r²SCAN-L predicts that Zr5C4 (R-3m, #166) has a computed band gap of 0.00 eV.

r²SCAN+D3(BJ)-ATM gives a Ti5GeSb2(101) slab (I4/mcm, #140) (9.2 Å film) a work function of 3.89 eV.

HSE06 predicts that Rb2VSe5 (C2, #5) (remark: not the ground state) has a computed band gap of 0.99 eV.

r²SCAN+D3(BJ) predicts that a Ti2NbZn3(110) slab (P4/mmm, #123) (6.0 Å film) has a work function of 4.01 eV.

rev-vdW-DF2 gives Sn replacing Al in La5Pd2Al (Fmmm, #69) (1 in 4) a density of states within about 0.4 eV of the Fermi level of 1.190 states/eV per atom.

LDA predicts that Sc2PAs (P4/mmm, #123) has a density of states within about 0.4 eV of the Fermi level of 0.151 states/eV per atom.

r2SCAN predicts that TaRuCu4 (F-43m) has a volume of 12.5 Å³/atom.

r2SCAN gives the neutral Ni vacancy (site 2 of 3) in Mn2Ni5Ge (Pbam, #55) (32-atom cell, from the pure elements) a defect formation energy of 1.38 eV.

PBEsol gives a VWGeSi3(110) slab (P4mm, #99) (9.0 Å film) a surface energy of 2.31 J/m2.

HSE06 gives VPtPd6 (P4/mmm, #123) a net moment of 0.14 μB/atom.

LDA gives MgTiZn2 (Fm-3m) (remark: doubtful: it includes the strain energy of another functional's geometry) an energy of formation of -0.12 eV/atom.

PBEsol+SOC predicts that Cu replacing Zn in Zn4B6O13 (I-43m, #217) (1 in 8) has a net spin moment of the cell of 0.988 μB, a largest spin moment on one atom of 0.613 μB and a largest orbital moment on one atom, in size of 0.102 μB.

HSE06 gives a Zr2NbRh(110) slab (P4/mmm, #123) (4.7 Å film) a computed band gap of 0.00 eV.

r2SCAN gives a (11-20)-oriented film of RuCu (about 8 Å thick, with Co for the outermost Ru) a density of states within about 0.2 eV of the Fermi level of 0.853 states/eV per atom, a spin polarisation near the Fermi level of 1.56 % and a largest spin moment on one atom of 2.055 μB.

PBEsol gives neutral Ir on the In site in Ir3RhIn4 (I4/mmm, #139) (32-atom cell, from the pure elements) a defect formation energy of 1.80 eV.

GW (G0W0 from r²SCAN) predicts that AlGa3Se4TeS (Pm, #6) has a computed band gap of 3.16 eV.

SG4 predicts that the (100) surface of RbLiWO4 (I-4) (14.4 Å film) has an electron affinity of 2.06 eV.

HSE06 gives the (010) surface of IrCo2Cu2Al5 (C2/m) (4.0 Å film) a work function of 4.34 eV.

LDA predicts that AgBC4P4 (P-43m, #215) (remark: doubtful) has a hole mass (harmonic mean over directions) of 2.200 m_e.

HSE06 gives Heusler ScPd2Al (Fm-3m, #225) (remark: doubtful: it includes the strain energy of another functional's geometry) an energy of formation of -1.11 eV/atom.

PBEsol gives HfMo3S4Te2Se2 (Cm, #8) a volume of 21.3 Å³/atom.

r²SCAN+SOC gives a TiPd4(001) slab (I4/m, #87) (3.8 Å film) a density of states within about 0.2 eV of the Fermi level of 0.848 states/eV per atom.

AM05 gives Ti4ZnAl11 (P4mm, #99) a density of states within about 0.4 eV of the Fermi level of 0.372 states/eV per atom.

HISS+SOC predicts that a BaMgBi2(100) slab (P4/nmm, #129) (4.7 Å film) has a computed smallest direct gap of 0.393 eV.

PET-OMat-S (machine-learned potential) predicts that Sc5As4S (I4/m, #87) (remark: without LO-TO splitting) has a top optical phonon of 253 cm-1.

r²SCAN+rVV10 predicts that Cu replacing Ru in YRu2Ga2B (P4/mmm, #123) (1 in 8) has a substitution energy of 1.54 eV.

r²SCAN+rVV10 gives Cr replacing Mn in Sr2MnTe2F2 (P-4m2, #115) (1 in 4) (remark: doubtful: it includes the strain energy of another functional's geometry) a substitution energy of 1.27 eV.

BEEF-vdW predicts that Ti6CSb2 (Fm-3m) has a computed band gap of 0.00 eV.

HSE06 gives a CoCu7(010) slab (P21/m, #11) (3.7 Å film) (remark: doubtful) a work function of 4.17 eV.

HSE06 gives a (001) film of Ca2In2Bi3 (about 10 Å thick ({0001} on the underlying hexagonal axes)) a computed band gap of 0.00 eV.

PBEsol+U gives SnTiO3 (P21/m, #11) a mean electron mass of 0.65 m_e.

vdW-DF2 predicts that Pb replacing In in YInO3 (yttrium indium oxide) (P63cm, #185) (1 in 6) has a net spin moment of the cell of 0.938 μB and a largest spin moment on one atom of 0.174 μB.